{"formula": "amorphous SiO₂ film surface with an areal OH density of 4.1/nm²", "case": "MoO2Cl2 adsorbed on a full inhibitor layer of butyltrihydroxysilane (bound by Si(nBu)(OH)3 + H* → SiC4H11O2* + H2O; 2.8 per nm²), 1.45 nm² supercell, gas pressure 10 Pa", "xc": "transition-state theory on ωB97M-V//r²SCAN+rVV10", "remark": "not checked against measurements; one patch of a glass that a learned potential made; the slab has a lower form; with estimated vibrations", "common logarithm of the fraction of sites occupied by the intact molecule at equilibrium at 400 °C, disregarding reactions": -6.0}